Task: estimate the DFT-r2SCAN result for NiO₄Zn₂ (Imma) ((010) plane strained biaxially by -0.75%).
Answer: d_max from Ni to its first coordination shell 1.922 Å and ε_⊥ (normal to the (010) plane) 0.607 %

Q: What does PBEsol+SOC give for CaMn₂O₅ (Pmmn)?
A: The maximum local spin moment is 2.514 μ_B and the max. abs. orbital moment on a single atom is 0.025 μ_B.

Q: What does DFT-r2SCAN give for PbHg2S3 (P3m1) (remark: doubtful)?
A: The m_h* (harmonic average over directions) is 0.365 m0.

Task: estimate the PET-OMat-S (machine-learned potential) result for InSbSe₂ (R3̄m).
Answer: bulk modulus B_0 44 GPa

Task: estimate the DFT-HSE06 result for CdPt2Al (P4/mmm) (on the lattice of MgPt2Al).
Answer: theoretical bandgap energy 0.00 eV

Task: estimate the DFT-PBEsol result for Cd₂CuPd₅ (I4/mmm).
Answer: formation enthalpy -0.24 eV per atom

Task: estimate the DFT-r2SCAN result for Cu₇InO₄ (C2/m).
Answer: cell parameter a 6.383 Å, cell parameter along the b axis 5.996 Å, unit cell dimension c 9.062 Å, ρ 6.064 g cm⁻³, average distance from each atom to its closest neighbor 1.890 Å and β (conventional cell) 100.0 degrees

Task: estimate the DFT-r2SCAN result for FeMn₄Pd₄Pt (P4mm) (remark: not the ground state).
Answer: ρ 10.08 g cm⁻³, average distance from each atom to its closest neighbor 2.647 Å, cell parameter a 2.983 Å, unit cell dimension c 16.59 Å and mean first-shell distance ⟨R⟩ for the Pd site 2.839 Å

Q: What does CHGNet 0.3.0 (machine-learned potential) give for BiCs₃CuRb₂Sb (R3m) (at a pressure of 2 GPa)?
A: The volume is 37.4 Å^3/atom.

Task: estimate the DFT (LDA) result for C₂₈Cl₁₄O₆ (P2₁/c).
Answer: theoretical bandgap energy 0.59 eV

Q: What does SevenNet-0 (machine-learned potential) give for CrMgO₃ (Cmcm)?
A: The bulk modulus B_0 is 95 GPa.

Q: What does DFT (LDA) give for AlAu₆La₂ (P3̄m1) (remark: doubtful: it includes the strain energy of another functional's geometry)?
A: The formation enthalpy is -0.66 eV per atom.